Crystal & Symmetry & Method & Energy of mixing from BaZrAl4Ge4 and BaZrAl4Si4 in the P2/m structure [meV/atom] \\
\hline
monoclinic Al$_{4}$ZrBaSi$_{3}$Ge & Pm, #6 & GGA-PBE & 2.838 \\
monoclinic Al$_{4}$ZrBaSiGe$_{3}$ & Pm, #6 & vdW-DF-C09 & 3.512 \\
BaZrAl4Si2Ge2 & P2/m & vdW-DF-C09 & 8.385 \\